First-principles data

Y2MgGeO6 (No. 14), (010) surface plane by r2SCAN meta-GGA → specific surface energy 1.47 J/m2
TlCu6Pd25S14 (Pm), (10-1) surface by r2SCAN meta-GGA (remark: on the TlCuPd4 side of (10−1), next to Cu and Pd) → r2SCAN dissociative adsorption energy of H2 (adjacent fragments) -0.90 eV
LaRhO3 (No. 62) by HSE06 hybrid DFT → calculated min. direct gap 2.13 eV, calculated Eg^SOC 2.11 eV; vs lab value: band gap = 1.35 eV
ScZrRuCu (No. 129), compare: mixture by RPBE → electronic band gap from the Hammer–Hansen–Nørskov (RPBE) functional 0.00 eV
CaHf2N2 (No. 156) by r2SCAN meta-GGA → heat of formation -1.40 eV atom⁻¹
CsGdF4 (No. 11) by r2SCAN meta-GGA → rigidity modulus 13 GPa, Young's modulus 34 GPa
β-P4S3I2, (100) surface plane by r2SCAN+rVV10 → specific surface energy 0.15 J/m2
La6Rh5 (No. 163), elements: metals by r2SCAN meta-GGA (remark: another defect is cheaper) → ΔE for the lowest-energy site swap of two unlike atoms 5.31 eV
Ac2CoSi (No. 160) by optB86b-vdW → calculated energy band gap 0.00 eV
Hf3ZrS8 (R-3m) by r2SCAN+rVV10 → K0 50 GPa
CaLa3Co4Al8 (No. 63) by r2SCAN meta-GGA → total magnetic moment per atom 0.00 μB/atom
Sr2Pd2Zn (No. 71), (112) surface plane by r2SCAN meta-GGA → specific surface energy 0.72 J/m2
ScHf2N2 (No. 71) by r2SCAN meta-GGA → rigidity modulus 113 GPa, Young's modulus 281 GPa
Na2BiNbO6 (No. 14), neutral V_O center, μ_O at the O-rich limit by r2SCAN meta-GGA → defect formation energy 1.28 eV
Mg2Sc2O5 (Cmcm), interstitial H by r2SCAN, against HSE06's band edges → EC − ED 0.96 eV, acceptor CTL w.r.t. VBM 4.29 eV, deepest defect level measured from the nearest band edge 0.96 eV, E_f(H_i⁺) at the VBM referenced to H2(g) -1.86 eV
Nb10ZnAl4 (No. 136), compare: mixture by DFT-LDA → LDA equilibrium volume 16.22 Å^3/atom, formation energy in the local density approximation -0.268 eV atom⁻¹